[r²SCAN] SnGd2Se5 (Pbam, No. 55) (remark: the magnetic order is undecided): maximum local magnetic moment = 7.01 μ_B, μ0M = 0.00 T, E(lowest non-FM order) − E(FM) = -5 meV per magnetic atom
[r²SCAN] Co6Fe (C2/m, No. 12): maximum local magnetic moment = 2.96 μ_B, μ0M = 2.16 T, magnitude of the spin polarization at the Fermi level = 69 %, E(lowest non-FM order) − E(FM) = 174 meV per magnetic atom